Calculated properties

## zinc-blende HfC [F-43m, No. 216], (110) surface, 10.7 Å thick layer
GGA-PBE results
mean nearest-neighbour (NN) spacing: 2.140 Å
film thickness measured between the outermost atomic centers: 8.799 Å
closest atom–atom distance: 2.108 Å

## 1T-TaS2 [P-3m1, No. 164], sheet, 1L
PBE+D3(BJ) results
mean nearest-neighbour (NN) spacing: 2.471 Å
vertical distance between the top and bottom atoms: 3.083 Å
a: 3.344 Å

## Cu3Al2, (001) film, about 8 Å thick ({210} on the underlying cubic axes), with In for the outermost Al
GGA-PBEsol results
mean nearest-neighbour (NN) spacing: 2.450 Å
vertical distance between the top and bottom atoms: 8.150 Å
substituent–host NN distance in the slab: 2.468 Å

## sodium indium telluride NaInTe2 [I4/mcm, No. 140], (101) surface, 5.4 Å thick layer
GGA-PBEsol results
mean nearest-neighbour (NN) spacing: 2.892 Å
film thickness measured between the outermost atomic centers: 4.485 Å
closest atom–atom distance: 2.786 Å

## zirconium telluride ZrTe2 [P-3m1, No. 164], sheet, layer count 4
PBE+D3(BJ) results
mean nearest-neighbour (NN) spacing: 2.890 Å
vertical distance between the top and bottom atoms: 23.39 Å
mean layer spacing: 6.573 Å

## Li3PSe4 [I-42m], (100) surface, 14.9 Å film
GGA-PBE results
mean nearest-neighbour (NN) spacing: 2.340 Å
film thickness measured between the outermost atomic centers: 14.37 Å
closest atom–atom distance: 2.204 Å

## Ba3Al2Si2 [Immm], (010) surface, 10.0 Å film
GGA-PBEsol results
mean nearest-neighbour (NN) spacing: 2.855 Å
film thickness measured between the outermost atomic centers: 8.193 Å
closest atom–atom distance: 2.494 Å

## thortveitite-type In2Ge2O7 [C2/m, No. 12], (110) surface, 5.3 Å thick layer
GGA-PBE results
mean nearest-neighbour (NN) spacing: 1.852 Å
film thickness measured between the outermost atomic centers: 4.492 Å
closest atom–atom distance: 1.779 Å

## strontium platinum arsenide SrPtAs [P63/mmc, No. 194], (11-20) surface, 10.7 Å thick layer
GGA-PBE results
mean nearest-neighbour (NN) spacing: 2.685 Å
film thickness measured between the outermost atomic centers: 9.021 Å
closest atom–atom distance: 2.396 Å

## gallium aluminum phosphide GaAl2P3 [P3m1, No. 156], (11-20) surface, 3.9 Å thick layer
GGA-PBEsol results
mean nearest-neighbour (NN) spacing: 2.288 Å
film thickness measured between the outermost atomic centers: 2.334 Å
closest atom–atom distance: 2.282 Å

## indium gallium nitride InGaN2, (11-20) film, about 8 Å thick, orientation given in the ordered crystal's axes, with aluminum in place of the outermost indium
GGA-PBEsol results
mean nearest-neighbour (NN) spacing: 1.914 Å
vertical distance between the top and bottom atoms: 6.752 Å
substituent–host NN distance in the slab: 1.801 Å

## Ruddlesden-Popper Ba2SnO4, (001) surface, 13.3 Å thick layer
GGA-PBEsol results
mean nearest-neighbour (NN) spacing: 2.257 Å
film thickness measured between the outermost atomic centers: 10.75 Å
closest atom–atom distance: 2.047 Å

## chromium silicide CrSi2 [I4/mmm, No. 139], (110) surface, 4.3 Å thick layer
GGA-PBEsol results
remark: doubtful
mean nearest-neighbour (NN) spacing: 2.399 Å
film thickness measured between the outermost atomic centers: 2.254 Å
closest atom–atom distance: 2.399 Å

## yttrium aluminum nitride YAl3N4 [Cm, No. 8], (010) surface, 6.6 Å thick layer
GGA-PBE results
mean nearest-neighbour (NN) spacing: 1.887 Å
film thickness measured between the outermost atomic centers: 5.684 Å
closest atom–atom distance: 1.810 Å

## sodium ytterbium sulfide NaYbS2 [R-3m, No. 166], (11-20) surface, 7.7 Å thick layer
r²SCAN results
mean nearest-neighbour (NN) spacing: 2.619 Å
film thickness measured between the outermost atomic centers: 6.000 Å
closest atom–atom distance: 2.531 Å

## Cd2SbPO6, sheet
GGA-PBEsol results
mean nearest-neighbour (NN) spacing: 1.856 Å
vertical distance between the top and bottom atoms: 2.906 Å
a: 5.436 Å
average nearest-neighbor distance around P (CN = 3): 1.561 Å

## Pt-Ni-Cu compound Pt2Ni3Cu, (001) film, ~12 Å thick ({101} of the parent tetragonal lattice), outermost Ni replaced by Pd
LDA results
remark: doubtful
mean nearest-neighbour (NN) spacing: 2.509 Å
vertical distance between the top and bottom atoms: 10.62 Å
substituent–host NN distance in the slab: 2.545 Å

## Ag-In compound AgIn [P-6m2, No. 187], (11-20) surface, 9.5 Å thick layer
GGA-PBEsol results
mean nearest-neighbour (NN) spacing: 2.807 Å
film thickness measured between the outermost atomic centers: 8.346 Å
closest atom–atom distance: 2.762 Å

## InAlNSb [R3m, No. 160], (11-20) surface, 7.7 Å thick layer
LDA results
mean nearest-neighbour (NN) spacing: 2.092 Å
film thickness measured between the outermost atomic centers: 7.211 Å
closest atom–atom distance: 1.794 Å

## Ti-Cu compound Ti2Cu [I4/mmm, No. 139], (100) surface, 4.3 Å thick layer
r²SCAN results
mean nearest-neighbour (NN) spacing: 2.602 Å
film thickness measured between the outermost atomic centers: 3.194 Å
closest atom–atom distance: 2.549 Å

## In5P2As3 [R3m, No. 160], (11-20) surface, 8.6 Å thick layer
GGA-PBE results
mean nearest-neighbour (NN) spacing: 2.598 Å
film thickness measured between the outermost atomic centers: 7.182 Å
closest atom–atom distance: 2.547 Å

## B27 TiSi, (001) surface, 5.0 Å thick layer
GGA-PBEsol results
mean nearest-neighbour (NN) spacing: 2.459 Å
film thickness measured between the outermost atomic centers: 4.319 Å
closest atom–atom distance: 2.377 Å

## HgZnSeTe [R3m, No. 160], (11-20) surface, 8.6 Å thick layer
r²SCAN results
mean nearest-neighbour (NN) spacing: 2.513 Å
film thickness measured between the outermost atomic centers: 7.045 Å
closest atom–atom distance: 2.388 Å

## LaMnAs [P4/nmm], (100) surface, 6.0 Å film
GGA-PBEsol results
mean nearest-neighbour (NN) spacing: 2.541 Å
film thickness measured between the outermost atomic centers: 4.683 Å
closest atom–atom distance: 2.369 Å